* Ca7Ta16TeO48 (I-42m): r²SCANh formation energy from the elements -3.12 eV/atom